Simulation summary

GGA-PBEsol run on TaPtS3Se, two-dimensional crystal, -1% biaxial strain in its plane finished: nearest-neighbor distance averaged over all atoms = 2.414 angstrom, thickness t measured between outermost atomic centres = 3.280 angstrom, shortest bond length from Ta to its first coordination sphere = 2.330 angstrom, distance from tantalum to the furthest atom in its first coordination sphere = 2.941 angstrom
GGA-PBE run on RbAuSe in Cmcm, +3% shear strain between [001] and [010] finished: nearest-neighbor distance averaged over all atoms = 2.803 angstrom, shortest bond length from Rb to its first coordination sphere = 3.510 angstrom, distance from rubidium to the furthest atom in its first coordination sphere = 4.338 angstrom